crystal & space group & system & functional & remark & result \\
\hline
C interstitial at SiO2/4H-SiC interfaces on the two polar faces & - & Δz = 4.2 Å into 4H-SiC from interface 1 (SiO2 on the (0001) Si face), bonded to 1 C + 2 Si when q = +2 and to 1 C + 3 Si when q = -2 & TASK & one site in one model; a lower state of another sort isn't counted; the same calculation in HSE06 missed its lab check & transition level above valence band of 4H-SiC (+2/+1) 0.56 eV; transition level above valence band of 4H-SiC (+1/0) 1.35 eV \\
Pca2₁ Hf0.75Zr0.25O2 with an uncompensated oxygen-vacancy concentration of 1.56% of the O sublattice & - & zero stress, one Hf24Zr8O63 special quasirandom structure (SQS) & r2SCAN+rVV10 & not checked against measurements & Hill bulk modulus 220 GPa; Hill shear modulus 116 GPa \\
amorphous SiO2 surface with an OH density of 4.1 nm⁻² & - & reaction O-H* + Si(nPr)Cl3 → O-Si(nPr)Cl2* + HCl (first ligand exchange), 1.45 nm² surface cell & rev-vdW-DF2//r2SCAN+rVV10 & r2SCAN+rVV10 missed its lab check on barriers; a higher saddle may lie on the way; one patch of a glass that a learned potential made & activation barrier (from the adsorbed state) 1.27 eV; transition-state energy (relative to the separated reactants) 0.54 eV; reverse barrier (from the adsorbed products) 1.15 eV; overall barrier (largest rise from any state to a later one, desorption included) 1.27 eV \\
gaseous GaHF2 & - & name: difluorohydridogallium & PBE0-D3(BJ)//ωB97X-D3(BJ) & not checked against measurements & adiabatic ionization energy (the cation is rearranged) 10.01 eV; adiabatic electron affinity 1.02 eV; anion vertical detachment energy 2.18 eV \\
AlN(10-10) with NH2 on every surface Al and H on every surface N, one per atom & - & reaction N-AlCl2* + NH3 → N-AlCl(NH2)* + HCl (co-reactant's ligand exchange; following N-H* + AlCl3 → N-AlCl2* + HCl; the grafted Al is bonded to one N and two NH2 of the surface), 0.93 nm² surface cell & ωB97M-V//r2SCAN+rVV10 & r2SCAN+rVV10 missed its lab check on barriers; a higher saddle may lie on the way & activation barrier (from the adsorbed state) 0.89 eV; transition-state energy (relative to the separated reactants) 0.39 eV; reverse barrier (from an intermediate) 0.74 eV; overall barrier (largest rise from any state to a later one, desorption included) 1.53 eV \\
monoclinic boron carbide & Cm & fluorine on the carbon site, lattice site of multiplicity 2 and Wyckoff letter a, bonded to 4 B, bond lengths averaging 1.56 Å & r2SCAN with HSE06 band edges & a further charge may be stable & lowest stable charge -1 e \\
non-crystalline In–Ga–Zn oxide with [In]:[Ga]:[Zn] = 5:1:3 & - & O atom (bonded to 3 In at 2.11 to 2.31 Å), quenched sample no. 1, free of defects & HSE06 on r2SCAN geometries & such values missed their lab check; a learned potential made the glass & quadrupole coupling C_Q of ¹⁷O -3.31 MHz \\
YSi & Cmcm & Y on Si's site paired with one Si vacancy & RPBE + transition-state theory with r2SCAN vibrations & the same calculation in r2SCAN missed its lab check on diffusion in compounds; a lower path may exist & log10 of the defect's own diffusion coefficient in cm²/s at 300 °C (along b) -32.7 \\
diamond cubic silicon & Fd-3m & complex of a carbon interstitial defect and tin at a substitutional site, charge +1, spin 1/2, about Cs symmetry, nucleus: Si with 4 Si at 2.33 to 2.36 Å, 3.39 Å from the atom with the most spin, mean of 2 alike & r2SCAN on HSE06 geometries & sensitive to the k-mesh & net spin on the atom (in its Voronoi cell) 0.039 electrons \\
fluorinated (111) facet of bixbyite In2O3 carrying 3.4 F per square nanometre & - & reaction In* + 3 F* + 2 HNMe2(g) → In vacancy + InF(NMe2)2(g) + 2 HF(g) at a top In atom (originally bonded to 3 O and 3 F), 1.78 nm² surface cell & ωB97M-V//r2SCAN+rVV10 & r2SCAN+rVV10 missed its lab check on which materials etch & overall reaction energy per atom removed 7.63 eV \\
gas-phase reaction Si(NH2)(NMe2)3 → Si(NH2)(NMe2)2 + NMe2 & - & - & r2SCAN-D4//PBE0-D3(BJ) & not checked against measurements & bond dissociation enthalpy at 298 K 373.9 kJ/mol \\
a-InGaZnO4 at a low density of 5.24 g/cm³ & - & O atom (bonded to 1 Ga and 2 Zn; 3.83 Å from the defect) at interstitial H (charge -1; as a hydroxyl; nearest metals Zn at 2.4 Å, Zn at 2.4 Å, Ga at 2.7 Å, In at 3.0 Å and Zn at 3.4 Å) & r2SCAN & not checked against measurements; a learned potential made the glass; metals trap two of the electrons, and in HSE06 such forms are almost never as stable as charge +1; includes a lasting rearrangement of the glass; without the cell's charged background, about 0.2 eV higher per unit of positive charge; with the core hole its sign may differ & initial-state O 1s binding-energy shift (relative to its element's mean in the defect-free film) -0.41 eV; initial-state O 1s binding-energy shift (relative to the same atom without the defect) -0.10 eV \\
gas-phase reaction W(NtBu)2(NMe2)2 + NH3 → W(NtBu)2(NH2)(NMe2) + HNMe2 & - & - & r2SCAN-D4//PBE0-D3(BJ) & not checked against measurements & reaction enthalpy at 298 K 13.6 kJ/mol \\
the gas-phase dissociative electron attachment e⁻ + Sc(vinyl)Cl2 → ScCl2 + C2H3⁻ & - & - & PBE0-D3(BJ)//ωB97X-D3(BJ) & not checked against measurements & thermochemical threshold energy at 0 K 3.00 eV \\
GaAl7N8 & Cm & Si on N's site, an ordered alloy, on the 2a site with 3 Al + 1 Ga neighbours at a mean 1.91 Å & HSE06 & not checked against measurements & zero phonon line (electron capture at charge 0) 2.48 eV; relaxation energy (electron capture at charge 0) 0.65 eV; mean phonon energy (electron capture at charge 0) 79 meV; lower bound on the Huang Rhys factor (electron capture at charge 0) 8.2; classical barrier to nonradiative capture (electron capture at charge 0) 1.28 eV; emission peak if radiative (electron capture at charge 0) 1.83 eV \\
aqueous cleavage of the Si-O bond of Si(CH2SiH3)(OH)2-OSiH3 (a cluster model of a low-k film or a silane's monolayer) by OH⁻ & - & associative attack at 1 molar etchant, with 3 more water molecules included explicitly & ωB97M-V/C-PCM//B3LYP-D4 & this method missed its lab check & Gibbs energy barrier at 25 °C (largest rise from the reactants or any minimum reached first) 57.0 kJ/mol; log10 of the Eyring rate per bond in s⁻¹ (25 °C, 1 mol/L of etchant) 2.8 \\
gaseous AlMe2(iBu) & - & name: isobutyldimethylaluminium & B2GP-PLYP-D3(BJ)//ωB97X-D3(BJ) & - & vertical ionization energy 9.07 eV; adiabatic ionization energy 8.18 eV \\
pristine (0001) facet of Ru & - & ordered monolayer of the carboxylic acid C9H18O2 (R-COOH → RCOO* + ½ H2, R = octyl), surface density 3.97 molecules per nm², 1 in each cell & r2SCAN+rVV10 on rev-vdW-DF2 geometries & this kind of calculation missed its lab check; such changes were mostly too negative & change in work function on coating -1.63 eV \\
aqueous half-reaction [PtCl3(OH)(H2O)2] + 2 e⁻ ⇌ [PtCl3(OH)]²⁻ + 2 H2O & - & - & ωB97M-V/C-PCM//B3LYP-D4 with no outer waters and a literature proton hydration energy & the same calculation in ωB97M-V/SMD missed its lab check & standard reduction potential vs SHE 1.13 V \\
clean α-Al2O3(0001) & - & top Al atom (originally bonded to 3 O) carrying 2 OiPr (the surface has 2 H on its O atoms), 1.37 nm² surface cell & r2SCAN+rVV10 & - & Bader charge of the Al atom 2.58 e; total Bader charge of the ligands -1.73 e; outward displacement of the Al atom 0.96 Å; length of the Al atom's shortest bond to the surface 1.78 Å; number of the Al atom's remaining bonds to the surface 3 \\
β-Si3N4(0001) with 6.0 NH2 and 6.0 NH per nm² & - & C atom (in C3H12HfN3; bonded to 3 H and N) of the adsorbed product of the step N-Hf(NH2)(NEtMe)2* + NH3 → N-Hf(NH2)2(NEtMe)* + HNEtMe (earlier: Hf(NEtMe)4 binds at N-H and loses NEtMe as HNEtMe, then NH3 replaces the grafted group's NEtMe with NH2, releasing HNEtMe), coverage 0.67 per nm² & PBEsol ΔSCF on r2SCAN+rVV10 geometries & not checked against measurements; the product may have lower forms & core-level C 1s binding-energy shift (relative to C bonded to 3 H and N in gaseous Hf(NEtMe)4) -1.26 eV \\
Al(acac)(CH3)2(ads) on Mo(110) & - & acac: acetylacetonate & detailed balance with unit sticking on rev-vdW-DF2 & this method missed its lab check on binding energies; some starts fell apart, so it may be short-lived & log10 of the desorption rate constant in s⁻¹ (200 °C) -11.9; log10 of the desorption rate constant in s⁻¹ (300 °C) -6.2; log10 of the desorption rate constant in s⁻¹ (400 °C) -2.2 \\
monoclinic hafnium oxide & - & complex of a fluorine interstitial defect and fluorine on the oxygen site, charge -1, spin 1/2, on the O site with 3 Hf at a mean 2.08 Å, about C1 symmetry, nucleus: Hf with 7 O at 2.04 to 2.21 Å, 4.06 Å from the atom with the most spin & HSE06 & - & net spin on the atom (in its Voronoi cell) 0.019 electrons; net s spin on the atom (in its PAW sphere) 0.001 electrons; net d spin on the atom (in its PAW sphere) 0.017 electrons \\
theta-CuAl2 & I4/mcm & Pd on Al's site & PBEsol & not checked against measurements & lowest principal value of the elastic dipole (positive if it expands the crystal) -5.8 eV; middle principal value of the elastic dipole (positive if it expands the crystal) -1.7 eV; highest principal value of the elastic dipole (positive if it expands the crystal) 1.1 eV \\
the aqueous cleavage of the Si-Si bond of SiH2(SiH3)-SiH3 (a cluster model of silicon) by HF with HCl & - & 3 further explicit waters, etchant at 1 mol/L, its parts already together, direct path with no adduct & ωB97M-V/SMD//B3LYP-D4 & this method missed its lab check & gas-phase electronic part of the Gibbs energy barrier at 25 °C 97.9 kJ/mol; continuum solvation part of the Gibbs energy barrier at 25 °C -20.0 kJ/mol; zero-point part of the Gibbs energy barrier at 25 °C 4.3 kJ/mol; thermal enthalpy part of the Gibbs energy barrier at 25 °C 1.5 kJ/mol; entropic (-TΔS) part of the Gibbs energy barrier at 25 °C 48.8 kJ/mol \\
Y- and Ta-codoped o-Hf0.5Zr0.5O2 (Pca2₁), Y at 6.25% and Ta at 6.25% of the cation sublattice & - & (001) film, in-plane biaxial strain -2%, a single quasi-random Hf14Zr14Y2Ta2O64 configuration & HSE06 on r2SCAN+rVV10 geometries & not checked against measurements & theoretical band gap (counting any defect levels) 5.34 eV \\
reaction of [Sb(OH)6]⁻ with HF in water to give [SbF(OH)5]⁻ and H2O & - & - & LC-ωPBE-D3(BJ)/SMD//B3LYP-D4 with no outer waters & not checked against measurements, and ωB97M-V/SMD's mean absolute error on binding constants is 8.1 log units & log10 of the equilibrium constant at 25 °C 8.7 \\
Ta(110) surface & - & - & PBEsol & - & work function 4.88 eV \\
subsurface interstitial Si under the Al/Ni-terminated NiAl(110) surface & - & 1.4 Si atoms/nm², most stable site 2.15 to 4.3 Å deep & BEEF-vdW on rescaled rev-vdW-DF2 geometries & the same calculation in rev-vdW-DF2 missed its lab check on pure metals; metastable, as a structure with a displaced host atom lies over 1 eV lower & absorption energy (Si taken from solid Si, negative if exothermic) 4.16 eV; energy relative to Si on the surface 3.81 eV \\
gas-phase electron-impact dissociative ionization CdCl2 + e⁻ → Cl⁺ + CdCl + 2e⁻ & - & - & PBE0-D3(BJ)//ωB97X-D3(BJ) & not checked against measurements & thermochemical threshold energy at 0 K 16.81 eV \\
cubic boron nitride & - & hydrogen on the nitrogen site, charge state +2, free-carrier scattering neglected, defect concentration 1 × 10²⁰ cm⁻³ & HSE06 (partly with r2SCAN force constants) + T-matrix and Boltzmann transport & the same calculation in r2SCAN missed its lab check on dopants that give free carriers; the defect's scattering is probably a little low; from a small supercell, whose images affect the defect strongly; rough, as a distortion around the defect is nearly unstable & lattice thermal conductivity at 300 K (with only the defect's force-constant change) 403 W/(m K) \\
gas-phase electron-impact dissociative ionization CoFCl2 + e⁻ → F⁺ + CoCl2 + 2e⁻ & - & - & r2SCAN-D4//ωB97X-D3(BJ) & not checked against measurements & thermochemical threshold energy at 0 K 21.00 eV \\